Computed values

According to r²SCAN, C_O point defect close to the interface of amorphous HfO2 on amorphous InGa3Zn2O8 (d_int = 0.1 Å (in a-HfO2, from interface #1)) (remark: one site in one model; shallow levels aren't counted; includes a wider rearrangement of the stack) has an only stable charge state within the gap of amorphous InGa3Zn2O8 of 6 e. According to HSE06, near-interface C_O plus H in an a-Al2O3/a-InGa3Zn2O8 stack (d_int = 1.8 Å (in a-InGa3Zn2O8, from interface #1)) (remark: one site in one model; shallow levels aren't counted; the passivant doesn't stay bonded at the defect; includes a wider rearrangement of the stack) has an only stable charge state within the gap of amorphous InGa3Zn2O8 of 7 e.